* amorphous HfO2 with 6.7 F per nm², surface Hf atom (bonded to 5 O and F, and to N of the adsorbate; 3.3 Å below the adsorbate-free surface's top heavy atom) beside intact adsorbed Hf(NMe2)4, coverage 0.84 per nm²: HSE06 ΔSCF on r2SCAN+rVV10 geometries (remark: its lab check passed, but had no case like this; one small patch, and a learned potential made the glass; the surface is metastable, as it has a lower form; its calibration, in a metal, may not carry over; less sure for a transition metal in a compound) BE(Hf 4f7/2) relative to E_vac of the surface prior to adsorption (single-line experimental calibration) 22.32 eV